Calculated properties

CuBr(110) covered by cubic CdS(110)
functional: r2SCAN+rVV10 with HSE06 band edges
remark: not checked against measurements
E_v(CdS) - E_v(CuBr): -0.91 eV
E_c(CdS) - E_c(CuBr): -0.99 eV

a-SiO2/largely crystalline HfO2 with a mixed NbO_x–MgO_x layer (75% Nb, 25% Mg)
functional: r2SCAN
remark: a learned potential made the glass
Vth change: -0.230 V
thickness increase: 2.906 Å
energy difference ΔE per cation relative to the parent oxide crystal: 0.077 eV

SnSe(010) [Cmcm] grown on CuSbS2(001)
functional: r2SCAN+rVV10
interfacial work of separation: 0.44 J/m^2
shortest film–substrate distance: 3.30 Å
interface dipole Δ: -0.10 eV

P21/c La2SiO5(10-1) on P63/mmc GaS(0001)
functional: r2SCAN+rVV10 with HSE06 band edges
E_v(La2SiO5) - E_v(GaS): -1.02 eV
E_c(La2SiO5) - E_c(GaS): 2.95 eV

a-Ga2O3 on monolayer MoTe2
functional: r2SCAN
remark: a learned potential made the glass; this method failed its lab check
insulator density: 4.987 g/cm^3
electronic dielectric constant of the gate insulator: 3.396

TiSi2(111) [Fddd] grown on cubic La2O3(110)
functional: r2SCAN+rVV10
shortest film–substrate distance: 1.68 Å
interface dipole Δ: 2.52 eV

Pm-3m LaMg(110) on R3m BaTiO3(11-20)
functional: r2SCAN+rVV10
remark: this method failed a lab check: work of separation
interfacial work of separation: 2.45 J/m^2

P63mc CdBr2(0001) [4H polytype] on P-3m1 HfS2(0001)
functional: r2SCAN+rVV10
interfacial work of separation: 0.20 J/m^2
shortest film–substrate distance: 3.48 Å
interface dipole Δ: -0.05 eV

P63/mmc Mg(10-11) on R-3c InBO3(10-14)
functional: r2SCAN+rVV10 with HSE06 band edges
remark: this method failed a lab check: a barrier's change between two metals on one substrate
n-type Schottky barrier: 0.52 eV
p-type Schottky barrier: 4.24 eV

Rh2P(111) grown on LuTaO4(010)
functional: r2SCAN+rVV10
remark: this method failed a lab check: work of separation
interfacial work of separation: 0.81 J/m^2

WSi2 on Si(110), with segregated N
functional: r2SCAN with HSE06 band edges
remark: this method failed its lab check
n-type Schottky barrier: 0.54 eV
p-type Schottky barrier: 0.57 eV

CoSi2 on Ga2AsP(001)
functional: r2SCAN with HSE06 band edges
remark: this method failed a lab check: a barrier's change between two contacts on one III–V crystal; this method failed a lab check: a barrier's change between two nitrides or other such compounds on Si or Ge
n-type Schottky barrier: 1.22 eV
p-type Schottky barrier: 0.59 eV

a-Al0.7Mg0.3O0.98N0.25 on GaN
functional: dielectric-dependent PBE0
remark: a learned potential made the glass
theoretical E_g (insulator): 5.576 eV

ScGa/CdTe(001)
functional: r2SCAN
areal energy density of the interface: -0.18 J/m^2

Ni(100) grown on MnPd(001)
functional: r2SCAN+rVV10
interfacial work of separation: 4.09 J/m^2
shortest film–substrate distance: 2.36 Å
contact potential difference Φ(Ni) − Φ(MnPd): 0.60 eV

MgS–Hg0.0625Zn0.1875Cd0.75S heterointerface, coherently strained to (001)-oriented GaAs
functional: HSE06 with spin–orbit coupling
E_c(Hg0.0625Zn0.1875Cd0.75S) - E_c(MgS): -1.478 eV
E_v(MgS) - E_v(Hg0.0625Zn0.1875Cd0.75S): -0.967 eV
theoretical band gap of MgS: 4.534 eV
theoretical band gap of Hg0.0625Zn0.1875Cd0.75S: 2.089 eV